Simulation summary

BaFe3GaS7 (P1); DFT (r2SCAN); total magnetic moment per atom 0.4 μ_B/atom
rhombohedral BaCsLa$_3$Sb$_2$Se$_3$ (R3m); hybrid DFT (HSE06); total magnetic moment per atom 0.0 μ_B/atom